According to r²SCAN, intermetallic Co$_9$CuPd$_2$ (Immm) has a mean distance from Cu to its 12 nearest neighbours of 2.514 Å.
At the r²SCAN level, Pt2Cu3Ni3 (Fmmm) shows a mean distance from Cu to its 12 nearest neighbours of 2.583 Å.
At the PBEsol level, intermetallic Pd$_6$Cu$_2$AuZn$_3$ (Cmmm) shows a mean distance from Cu to its 12 nearest neighbours of 2.750 Å.
At the PBEsol level, Pt10CuNi (Imm2) shows a mean distance from Cu to its 12 nearest neighbours of 2.740 Å.
At the r²SCAN level, AuCuMg6Zn4 (Imm2) shows a mean distance from Cu to its 12 nearest neighbours of 2.837 Å.
At the r²SCAN level, Mg4CuAg3Al4 (P2/m) shows a mean distance from Cu to its 12 nearest neighbours of 2.844 Å and a mean distance from Ag to its 12 nearest neighbours of 2.882 Å.